Simulation summary

crystal & case & functional & remark & result \\
\hline
GaSb & vacancy on the Ga sublattice, charge -3, no free-carrier scattering & r2SCAN + T-matrix and Boltzmann transport & this method missed its lab check on dopants that give free carriers; the defect's scattering is probably a little low; a lower structure may have been missed; this charge state may not be the stable one & defect density required to reduce the lattice thermal conductivity by 10% at room temperature 3.1e+18 cm⁻³; defect density required to reduce the lattice thermal conductivity by 50% at room temperature 4.1e+19 cm⁻³ \\
polar Pca2_1 Hf$_{0.5}$Zr$_{0.5}$O$_{2}$(001) slab between the Nb faces of two NbN(111) electrodes shorted together & 8 cation planes thick, ordered alloy, rock-salt NbN strained to fit the film, abrupt single-domain model, polarization counted from cubic fluorite, polarized from bottom to top, with one O moved from the film's outermost layer into the electrode at the top interface, one per 79 Å², neutral cell, planes counted from the interface that the polarization points away from & r2SCAN+rVV10 & not checked against measurements; an electrode reconstructed & polar cation–anion off-centring along the film normal in cation layer 2 0.25 Å; polar cation–anion off-centring along the film normal in cation layer 3 0.27 Å; polar cation–anion off-centring along the film normal in cation layer 4 0.27 Å; polar cation–anion off-centring along the film normal in cation layer 5 0.27 Å; polar cation–anion off-centring along the film normal in cation layer 6 0.27 Å; polar cation–anion off-centring along the film normal in cation layer 7 0.26 Å \\
amorphous Ga-Zn oxide (Ga:Zn = 2:1) & O atom (bonded to 1 Ga and 2 Zn at 1.87 to 1.96 Å), defect-free, quenched sample 8 & LAK on r2SCAN geometries & such values missed their lab check; a learned potential made the glass; the sign means little, as η is near 1 & oxygen-17 quadrupolar coupling C_Q -3.59 MHz \\
a-InGaO (In:Ga = 2:1) & Ga atom (bonded to 5 O; 3.87 Å from the defect) at an O vacancy (charge 0; the missing O was bonded to 4 In; nearest metals In at 1.6 Å, In at 2.2 Å, In at 2.2 Å, In at 2.6 Å and In at 3.6 Å) & HSE06 on r2SCAN geometries & such values missed their lab check; a learned potential made the glass & C_Q (e²qQ/h) of ⁷¹Ga 15.3 MHz \\